Simulation summary

Rb4ThO4 (C2/m), F on O's site | a hydrogen-like model (on r2SCAN's band mass) (remark: a hydrogen-like estimate) | dopant donor level below the conduction-band bottom 0.08 eV | defect's deepest level, from the nearer band edge 0.08 eV